Simulation summary

RbFeBr$_{3}$ (I4/mcm, no. 140)
functional: r2SCAN
net moment: 0.00 μB per atom

CdAlPS (Pmn21)
functional: r2SCANh
calculated least direct gap: 3.00 eV
density: 3.75 g/cm³